{"formula": "Mo(110), with half a layer of O in threefold hollows (2×1)", "case": "surface Mo atom (bonded to 2 O, H and 10 Mo; 1.1 Å below the adsorbate-free surface's top heavy atom) beside reacted HBr (split into Br (on Mo) and H (on Mo)), coverage 0.89 per nm²", "xc": "r2SCAN+rVV10", "remark": "other products may be lower", "Mo-O bond length (min) [Å]": 2.03, "largest bond length d(Mo–O) [Å]": 2.06, "Mo–H bond length [Å]": 2.03, "min. Mo-Mo bond distance [Å]": 2.66, "max. Mo-Mo bond distance [Å]": 3.17}